DFT-r2SCAN predicts that Mn2CoAl intermetallic (P4mm) has a lattice constant a of 2.956 Å, a lattice constant c of 5.908 Å, a density of 6.299 g/cm³ and a mean distance to the nearest neighbour of 2.519 Å.